A Zn atom (bonded to 4 O; 3.24 Å from the defect) at an O vacancy holding two H (charge 0; as two H on metals; the missing O was bonded to 2 In and 2 Zn; nearest metals Zn at 1.9 Å, In at 2.4 Å, Zn at 2.6 Å, In at 2.8 Å and Zn at 3.0 Å) in amorphous In-Zn oxide (In:Zn = 1:2) was studied in r²SCAN (remark: such values missed their lab check; a learned potential made the glass), where its ⁶⁷Zn quadrupole coupling constant (C_Q) equals 23.3 MHz and its EFG asymmetry parameter η equals 0.59.